DFT results

Within r2SCAN, Ga$_{2}$Sc$_{5}$O$_{2}$ [#74] is found to have a density ρ of 4.14 g/cm^3, an energy relative to competing phases of 71 meV/atom, an atomization energy per atom of 5.23 eV per atom and a total density of states (TDOS) at E$_{F}$ of 0.50 per eV per atom.
ZnMg$_{15}$S$_{16}$ [#229] was studied in r2SCANh, where its density ρ equals 2.80 g/cm^3 and its energy relative to competing phases equals 23 meV/atom.
VNaO$_{2}$F$_{2}$ [#4] was studied in r2SCAN+rVV10, where its density ρ equals 3.21 g/cm^3, its energy relative to competing phases equals -26 meV/atom and its atomization energy per atom equals 5.10 eV per atom.
1T-hafnium(IV) sulfide was studied in r2SCAN+rVV10, where its density ρ equals 6.02 g/cm^3, its energy relative to competing phases equals -87 meV/atom and its atomization energy per atom equals 6.10 eV per atom. In experiments on it, the density is 6.03 g/cm³ (hexagonal, theoretical density).